Simulation summary

## adsorbate-free Cu(111) surface, ordered monolayer of the phosphonic acid C4H11O3P (R-PO(OH)2 → RPO3H* + ½ H2, R = butyl)
rev-vdW-DF2 results
remark: this kind of calculation missed its lab check
packing density with the lowest energy per molecule (out of 3.64, 4.55 and 5.21): 4.55 molecules/nm²

## clean monoclinic HfO<sub>2</sub>(-111), ordered monolayer of the carboxylic acid C13H26O2 (R-COOH → RCOO* + H*, R = dodecyl, H* on a surface anion)
r2SCAN+rVV10 on rev-vdW-DF2 geometries results
remark: this kind of calculation missed its lab check
packing density with the lowest energy per molecule (out of 2.29 and 4.58): 2.29 molecules/nm²